Computed values

| Crystal | Symmetry | Theory | Result |
|---|---|---|---|
| half-Heusler GdAuPb | - | r²SCAN | 11 component of the elastic stiffness tensor in Voigt notation 121 GPa; 12 component of the elastic stiffness tensor in Voigt notation 55.7 GPa; 44 component of the elastic stiffness tensor in Voigt notation 39.1 GPa |
| intermetallic SrAgAu | No. 187 | r²SCAN | real part of the dielectric constant at a wavelength of 633 nm -6.5; ε2 at 633 nm 15 |
| C16H16BrNO | No. 4 | r2SCAN+rVV10 | O-site Vzz -14.9 ×10²¹ V/m²; O quadrupolar asymmetry parameter ηQ 0.28; magnitude of the O quadrupole coupling constant 9.24 MHz; highest-frequency O NQR line 2.73 MHz; N-site Vzz -6.52 ×10²¹ V/m²; N quadrupolar asymmetry parameter ηQ 0.41 |
| CsHgNpTe3 (cesium mercury neptunium telluride) | No. 63 | r2SCAN+rVV10 | formation energy per atom -1.06 eV per atom |